When a neutral Sc interstitial in ScAgGe (P31m) (27-atom cell) is calculated with r2SCAN meta-GGA (remark: doubtful: a label or description may not fit the structure that was computed), the maximum host-atom displacement is 3.103 Å.